Computed values

| Crystal | Symmetry | Case | Functional | Remark | Result |
|---|---|---|---|---|---|
| LuSe2 | Pma2, No. 28 | - | DFT-PBEsol | - | average DOS within approximately ±0.4 eV of the Fermi level 0.113 states/eV per atom |
| C10H12N2 | P21/c | at 2 GPa | HSE06+D3(BJ) | - | calculated band gap Eg 4.8 eV |
| Ta2Nb3Hg | Cmmm, No. 65 | - | hybrid DFT (HSE06) | - | calculated band gap Eg 0.0 eV |
| Ti2VAu | P4/mmm | - | DFT-PBEsol | - | incompressibility 158 GPa |
| C4Cl3CoO4Si | R3 | - | HISS | - | calculated Eg^dir 6.053 eV |
| PdPtIn3 | P2/m | - | DFT (r2SCAN) | - | average DOS within approximately ±0.2 eV of the Fermi level 0.242 states/eV per atom |
| CaMoMnP2 | I-4m2, No. 119 | - | DFT (r2SCAN) | doubtful: it relaxed to a cell whose proportions differ from the given one's by over 8% | formation energy from the elements -0.8 eV atom⁻¹ |
| LuInPbCl6 | P312, No. 149 | - | SCAN | doubtful: it includes the strain energy of another functional's geometry | formation energy from the elements -1.8 eV atom⁻¹ |
| Rb2AuNiF6 | Fm-3m, No. 225 | using the Rb2AgNiF6 cell parameters | TASK | - | total magnetic moment per atom 0.1 μ_B/atom |
| Hf2TiVO8 | Immm | - | hybrid DFT (HSE06) | - | calculated band gap Eg 2.9 eV |
| α-oxygen (O) | - | at 1.5 GPa | rVV10 | doubtful | reciprocal of the direction-averaged inverse hole effective mass 3.677 m_0 |
| ordered CdBe2Se1.5Te1.5 | P3m1, No. 156 | (0001)-plane biaxial strain: +2.4% | hybrid DFT (HSE06) | - | calculated band gap Eg 1.5 eV |
| eta-AuSn4 | Ccce, No. 68 | +3% [010] uniaxial strain | DFT-PBEsol | - | average DOS within approximately ±0.2 eV of the Fermi level 0.438 states/eV per atom; applied uniaxial stress (σ > 0 for tension) 1.401 GPa |
| Co4Pt6Ni2CuAu3 | P1, No. 1 | - | DFT-PBEsol | - | average DOS within approximately ±0.4 eV of the Fermi level 0.961 states/eV per atom; spin polarization near EF -53.02 %; highest spin magnetic moment among all atomic sites 1.933 μB |
| Ta2Re | I4/mmm, No. 139 | - | hybrid DFT (HSE06) | - | average DOS within approximately ±0.2 eV of the Fermi level 0.271 states/eV per atom; average Fermi velocity 8.603 10⁵ m/s; Hill shear modulus 149.6 GPa; E_Hill 378.7 GPa; C11 507.5 GPa; C12 156.1 GPa |
| MgMnCu4Al2 | P4/mmm | - | PET-OMat-S (machine-learned potential) | not the ground state | C44 84.37 GPa; highest Gamma-point phonon wavenumber of the calculated cell 315.9 cm⁻¹; Voigt-Reuss-Hill Poisson ratio ν_VRH 0.320; polycrystalline P-wave velocity 5.271 km/s; transverse sound velocity vt of the polycrystalline aggregate 2.712 km/s; θD^el 379.4 K |
| Ba2SnO4 (barium orthostannate) | Fddd, No. 70 | - | MACE-MPA-0 (machine-learned potential) | - | incompressibility 57 GPa |
| CoPt4Ge3 | I4/mmm | - | PET-OMat-S (machine-learned potential) | - | mean atomic volume 15 Å3/atom |
| LaNi12B6 | R-3m | - | SevenNet-0 (machine-learned potential) | - | C44 75.53 GPa; Voigt-Reuss-Hill Poisson ratio ν_VRH 0.320; polycrystalline P-wave velocity 5.964 km/s; transverse sound velocity vt of the polycrystalline aggregate 3.070 km/s; θD^el 470.4 K |
| Pt3S3Se2Te | P3m1 | - | DFT (LDA) | doubtful: it includes the strain energy of another functional's geometry | formation energy from the elements 0.0 eV atom⁻¹ |
| YAu3B2 | P6/mmm, No. 191 | - | RPA@r2SCAN | - | formation energy from the elements 0.2 eV atom⁻¹ |
| Zr5Co | Cmmm, No. 65 | - | HSE12 | - | average DOS within approximately ±0.2 eV of the Fermi level 0.802 states/eV per atom |
| VCo2Si3 | R3m, No. 160 | - | DFT (r2SCAN) | - | mean atomic volume 13 Å3/atom |
| Ti2PSe2 | R-3m, No. 166 | - | rev-vdW-DF2 | - | formation energy from the elements -1.2 eV atom⁻¹ |
| 2H-niobium diselenide | - | +2% [11-20] uniaxial strain, lateral dimensions fixed | HSE06+D3(BJ) | - | average DOS within approximately ±0.2 eV of the Fermi level 0.748 states/eV per atom; strain energy per atom 3.747 meV atom⁻¹; applied uniaxial stress (σ > 0 for tension) 3.111 GPa |
| FePt3Zn2 | P4/mmm, No. 123 | - | DFT-PBEsol | - | average DOS within approximately ±0.2 eV of the Fermi level 0.650 states/eV per atom; spin polarization near EF -52.59 %; highest spin magnetic moment among all atomic sites 3.144 μB |
| Ta4SnC2Se | P-6m2, No. 187 | - | mBEEF | - | formation energy from the elements -0.4 eV atom⁻¹ |
| LuVNO | P4/mmm | - | DFT-PBEsol | - | formation energy from the elements -1.8 eV atom⁻¹ |
| ScHfCu4Ga2 | P4/mmm, No. 123 | - | DFT (r2SCAN) | - | average DOS within approximately ±0.2 eV of the Fermi level 0.549 states/eV per atom |
| H4MnO2Cl2 | C2/m, No. 12 | +3% [001] uniaxial strain, lateral dimensions fixed | DFT (r2SCAN) | not the ground state; doubtful | reciprocal of the direction-averaged inverse hole effective mass 2.020 m_0 |
| CdZrF6 (cadmium hexafluorozirconate) | P-31c, No. 163 | - | DFT (r2SCAN) | - | formation energy from the elements -3.4 eV atom⁻¹ |
| PdIn2F5 | P4/mmm, No. 123 | (001)-plane biaxial strain: +2% | MVS | - | real refractive index (193 nm) 0.966; extinction coefficient at 193 nm 1.357 |